[r²SCAN+rVV10] amorphous aluminum lanthanum magnesium oxynitride (La/(Al+La+Mg) = 0.23, Mg/(Al+La+Mg) = 0.22, N/(N+O) = 0.07) (remark: a learned potential made the glass): density = 4.07 g cm⁻³
[r2SCAN] a-La–Hf–O (18.2 at.% La, 18.2 at.% Hf and 63.6 at.% O), Y_La center, mean over sites (remark: the same calculation in HSE06 failed its lab check; a learned potential made the glass): (+/0) level relative to the valence band maximum = 0.15 eV, (0/-) level relative to the valence band maximum = 3.91 eV